Computed values

Q: What does DFT-PBEsol give for Cl$_{S}$ (site 3 of 5) in S$_5$SeZn$_6$ (#156) (substituted fraction x = 1/20) (remark: doubtful)?
A: The substitution energy is 1.6 eV.

Task: estimate the PBE+D3(BJ) result for N$_{S}$ in Ga$_4$SSe$_3$ (#156) (substituted fraction x = 1/4).
Answer: substitution energy 2.5 eV

Q: What does PET-MAD-S 1.6 (machine-learned potential) give for P$_{Se}$ in a sheet of S$_4$Se$_3$TeTi$_4$ (substituted fraction x = 1/9)?
A: The substitution energy is 1.6 eV.

Task: estimate the SevenNet-0 (machine-learned potential) result for Al$_{Ge}$ in CGe$_2$Si (#115) (substituted fraction x = 1/16) (remark: doubtful: it relaxed to a cell whose proportions differ from the given one's by over 8%).
Answer: substitution energy -0.7 eV